Simulation summary

At the r²SCAN level, In substituting for Mn (12-fold site) in antiperovskite Mn4N (space group Pm-3m) (1 in 32) shows a ΔE_sub of -1.0 eV. According to r²SCAN, HINa2S (space group P21/m) has a unit-cell parameter a of 7.150 Å, a lattice parameter b of 4.505 Å and a length of lattice vector c of 7.836 Å. At the HSE06 level, a (100) slab of CuHfPdPt (space group I-4m2) (7.9 Å thick) shows a computed bandgap of 0.0 eV. According to HSEsol, a Mg atom occupying a Pt lattice site in CaF2-type platinum dialuminide (1 in every 8 substituted) has an average DOS within approximately ±0.4 eV of the Fermi level of 0.339 states/eV per atom. According to PBEsol, a neutral vacancy on the P sublattice in filled skutterudite Fe4P12Th (34 atoms per supercell) (remark: doubtful) has a total spin magnetic moment of the cell of 0.263 μB and a maximum spin magnetic moment on a single atom of 0.034 μB. According to PBEsol, a La atom occupying a Ba lattice site in β-BaCu2S2 (1 in every 5 substituted) (remark: doubtful) has a total spin magnetic moment of the cell of 0.406 μB and a maximum spin magnetic moment on a single atom of 0.096 μB. At the AM05 level, a Sn atom occupying a Ge lattice site in Co7Ge6Zr4 (space group Im-3m) (1 in every 12 substituted) shows an average DOS within approximately ±0.4 eV of the Fermi level of 0.575 states/eV per atom. At the TASK level, Li3O2PS2 (space group Fmm2) (remark: doubtful) shows a harmonic mean of the directional hole effective masses of 1.342 m0. According to HSEsol, a (010) slab of CN3Nb2Ti2 (space group C2/m) (4.6 Å thick) has a work function Φ of 3.6 eV. At the HSE06 level, a (110) slab of AgAl3Co2 (space group P4/mmm) (10.0 Å thick) shows a work function Φ of 4.8 eV. At the HSE06 level, a thin film exposing the (101) face of RhSn2 (t ≈ 11 Å, outermost Sn atoms replaced with Ge) shows a computed bandgap of 0.0 eV. According to optB88-vdW, a (110) slab of Nb3V (space group Fm-3m) (4.5 Å thick) has a computed bandgap of 0.0 eV. At the PBEsol level, a La atom occupying a Ba lattice site in AsBaSb (space group P21/m) (1 in every 8 substituted) shows an average DOS within approximately ±0.4 eV of the Fermi level of 0.306 states/eV per atom. According to r²SCAN, a neutral La interstitial in La4InGe (space group P21/m) (24-atom cell) has an average DOS within approximately ±0.4 eV of the Fermi level of 0.986 states/eV per atom. According to PBEsol, a (100) slab of Sn3Y5 (space group I4/mcm) (11.9 Å thick) has a work function Φ of 3.5 eV. According to r²SCAN, the (010) surface of CeIrSb (space group Pnma) (6.8 Å film) has a valence band maximum below the vacuum level of 3.6 eV.